{"compound": "GaN(101̄0) surface without adsorbates", "system": "neutral Ca atom on Ga's site, 1.32 nm² surface cell", "method": "r2SCAN+rVV10", "avg. Ca-host bond length (Ca in atomic layer 2) [angstrom]": 2.25, "average bond length between Ca in the third atomic layer and its host neighbors [angstrom]": 2.40, "mean length of the Ca atom's bonds to the host (in the fourth atomic layer) [Å]": 2.23, "mean Ca-host bond distance (Ca in the 6th atomic layer) [angstrom]": 2.39}